Calculated properties

| crystal | space group | system | functional | remark | result |
|---|---|---|---|---|---|
| RuCo2Ni2Si10 | R3m | - | SevenNet-l3i5 (machine-learned potential) | - | formation enthalpy -0.4 eV atom⁻¹ |
| cubic B4As3N | P-43m, #215 | - | MACE-MPA-0 (machine-learned potential) | - | V/N 12 Å^3/atom |
| Pt5NiAg4 | P4/mmm | - | PBEsol | - | theoretical density 16.09 g/cm^3; average nearest-neighbour interatomic distance 2.693 Å; lattice parameter along the a axis 2.744 Å; lattice constant c 20.08 Å; average distance from the Ag site to its 12 nearest neighbors 2.815 Å |
| tetragonal InCoMn | I4mm, #107 | - | rMS-RPBEl | - | formation enthalpy -0.1 eV atom⁻¹ |
| tetragonal Fe3MnGd4Si4 | I-42m, #121 | - | PBEsol | - | lattice parameter along the a axis 5.666 Å; lattice constant c 13.09 Å; theoretical density 7.614 g/cm^3; average nearest-neighbour interatomic distance 2.501 Å |
| CaLa2Nb2O9 | I4/mmm | - | HSE06 | - | computed lowest direct band-gap energy E_dir 3.275 eV |
| orthorhombic In2Au3Pd3 | Pmmm, #47 | -1.5% [001] uniaxial strain | PBEsol | doubtful: the k-mesh, or the interpolation on it, may be too coarse | density of states within about 0.2 eV of the Fermi energy 0.376 states/eV per atom |
| rhombohedral InSmTe2 | R-3m, #166 | - | rMS-RPBEl | doubtful: it includes the strain energy of another functional's geometry | formation enthalpy -0.9 eV atom⁻¹ |
| triclinic Al2Rb2Se3S | P1, #1 | P = 2 GPa | PBEsol | - | V/N 27 Å^3/atom |
| monoclinic C4H4O2 | P21, #4 | P = 2 GPa | SOGGA11 | doubtful | m_h* (harmonic average over directions) 3.253 m_0 |
| SrNiIn | Pnma | on the lattice of SrPtIn | LDA | - | computed energy band gap 0.0 eV |
| hexagonal Zr3O | P6322, #182 | - | r2SCAN | - | density of states within about 0.2 eV of the Fermi energy 0.652 states/eV per atom; G_VRH 61.72 GPa; isotropic Young's modulus in the Voigt–Reuss–Hill (VRH) scheme 161.6 GPa; c11 208.2 GPa; c12 121.2 GPa; c13 90.78 GPa |